First-principles data

1. CrFe5Ni6 (C2/m), (100) surface, 12.1 Å film: BEEF-vdW (remark: doubtful: it includes the strain energy of another functional's geometry) surface energy 2.14 J/m²
2. ScNbFeGe2 (C2/m): DFT-LDA (remark: doubtful: the average over energy may be far from the value at the Fermi level itself, and can even change the other way) density of states within about 0.4 eV of the Fermi level 0.736 states/eV per atom